Ag2 Ga1 Sn1 Sr1 [I4mm, tetragonal], Zn on the Ag site (Zn_Ag), 1/10 substitution by r2SCAN+rVV10 => electronic density of states near the Fermi level (within about 0.4 eV) 0.391 states/eV per atom
Sc6Ag5Cu [Immm], neutral Ag vacancy (next to 6 Ag and 8 Sc), 24-atom cell by DFT-PBEsol => electronic density of states near the Fermi level (within about 0.4 eV) 1.045 states/eV per atom
Al1 Fe2 W1 [P4/mmm, tetragonal] by rVV10 => electronic density of states near the Fermi level (within about 0.4 eV) 0.879 states/eV per atom
IrRh2Co4Ni [I4/mmm] by BEEF-vdW => electronic density of states near the Fermi level (within about 0.4 eV) 1.407 states/eV per atom, spin polarisation in the vicinity of the Fermi level -33.03 %, maximum atom-resolved spin moment 1.671 Bohr magnetons
Hf4 Se8 Sn1 Te2 [P3m1, trigonal] by r2SCAN+D3(BJ) => electronic density of states near the Fermi level (within about 0.4 eV) 0.121 states/eV per atom
Pd4 S3 Te5 [P3m1, trigonal], neutral vacant Te site (Va_Te) (site 2 of 5), 36 atoms/cell by DFT-r2SCAN => electronic density of states near the Fermi level (within about 0.4 eV) 0.396 states/eV per atom
Ge2 Mg1 Sr1 Zn1 [I-4m2, tetragonal], neutral Ge antisite on the Zn site (Ge_Zn), 25 atoms/cell by mBEEF => electronic density of states near the Fermi level (within about 0.4 eV) 0.332 states/eV per atom
Ir3 Y2 Zr1 [P63/mmc, hexagonal] by HSEsol => electronic density of states near the Fermi level (within about 0.4 eV) 0.460 states/eV per atom